Computed values

We ran r2SCAN on the (001) facet of Pt-Cu compound PtCu2 (No. 11) (film 12.8 angstroms in thickness) and found that its E_surf is 1.4 J m⁻². When a neutral Al-on-In antisite in Cu2InAlO4 (P-3m1) (32-atom cell, from the pure elements) is calculated with PBE, the energy of formation is -4.0 eV. We ran LDA on a (001)-oriented film of indium arsenide InAs (≈14 Å thick, As → N substitution at the outermost As sites) and found that its average DOS within approximately ±0.2 eV of the Fermi level is 0.693 states/eV per atom. When the (010) facet of ordered Na0.5Li0.5YSe2 (No. 12) (film 6.1 angstroms in thickness) is calculated with PBEsol, the VBM depth below vacuum is 4.4 eV. We ran PBEsol on InAl2P2As (No. 156) (remark: without LO-TO splitting) and found that its highest-frequency Γ mode without LO–TO splitting is 428 cm-1. We ran PBE+D3(BJ) on BiInSTe2 (No. 8) and found that its calculated energy band gap is 0.2 eV. We ran PBEsol on the (101) facet of Ni-In compound NiIn2 (No. 140) (film 8.4 angstroms in thickness) and found that its work function φ is 4.1 eV. We ran r2SCAN+rVV10 on Cu(Ga) in B2 CoGa (No. 221) (substituted fraction x = 1/16) (remark: doubtful: it includes the strain energy of another functional's geometry) and found that its energy of substitution is 0.6 eV. We ran optB88-vdW on the (001) facet of sanmartinite (ZnWO4) (film 7.4 angstroms in thickness) (remark: doubtful: it includes the strain energy of another functional's geometry) and found that its E_surf is 1.3 J m⁻². When the (001) facet of iron antimonide FeSb2 (No. 58) (film 8.3 angstroms in thickness) is calculated with PBE, the average nearest-neighbor distance is 2.523 Å, the vertical distance between the film's topmost and bottommost nuclei is 6.511 Å and the shortest nearest-neighbor distance is 2.469 Å. We ran PBEsol on ordered Sc0.6In0.2Al0.2N (No. 107) (remark: doubtful: the gap is so narrow that the bands may be inverted) and found that its conduction-band effective mass is 0.24 m_e. We ran PBEsol on Fe(Zr) (q = 0) in C16 Zr2Fe (24-atom supercell) and found that its average DOS within approximately ±0.4 eV of the Fermi level is 1.127 states/eV per atom, its near-EF spin polarization is -3.45 %, its total magnetic moment per cell is 2.895 Bohr magnetons and its largest on-site spin moment is 2.447 Bohr magnetons.